Calculated properties

crystal	space group	system	functional	remark	result
K2ClBr	#166	-	vdW-DF-cx	-	calculated band gap 4.82 eV
FeNbS4	-	two-dimensional (2D) nanosheet	GGA-PBE	not the ground state	work function 5.54 eV
calcium pyrotantalate (Ca2Ta2O7)	#227	-	GGA-PBEsol	-	calculated band gap 2.41 eV
AlGaN2	P3m1	-	GGA-PBE	-	lattice constant a 3.172 Å; lattice constant c 5.143 Å; density 4.621 g/cm³; mean distance to the nearest neighbour 1.922 Å; shortest distance from N to its first shell of neighbours 1.909 Å; longest distance from N to its first shell of neighbours 1.983 Å